Calculated properties

La2NiSn3 in Cm by r²SCAN -> D(E_F) 0.43 per eV per atom
Ca5Ag4 in C2/m by r²SCAN -> reflectance at 450 nm 65 %, reflectance at 550 nm 70 %, reflectance at 633 nm 70 %, reflectance at 650 nm 70 %
RbFeSbF6 in P1, No. 1 by r2SCAN+U -> electron band mass 3.20 m_e
zinc-blende BP in F-43m by HSE06 -> calculated band-gap energy 1.96 eV [measured: band gap 2.0 eV (adamantine, 300 K)]
C7H5CuN6S in P21/c by r2SCAN with spin–orbit coupling -> valence-band spin splitting 0.00 meV, valence-band linear Rashba/Dresselhaus spin-splitting coefficient 0.00 eV Å, conduction-band spin splitting 0.00 meV, spin-splitting coefficient α_CB 0.00 eV Å
PtAgZn2 in Pmmm by r²SCAN -> real part of the relative permittivity at 633 nm -11, imaginary part of the dielectric function at 633 nm 5.6
Np-In compound NpIn7 in Fm-3m, No. 225 by r²SCAN -> NN In–In separation 3.32 Å, shortest Np–In distance 3.32 Å
MgAg5 in Amm2 by r²SCAN -> electric field gradient V_zz at Mg 0.06 ×10²¹ V/m², electric field gradient asymmetry η at the magnesium nucleus 0.79, magnitude of e²qQ/h at the Mg site 0.301 MHz, highest Mg NQR frequency 0.083 MHz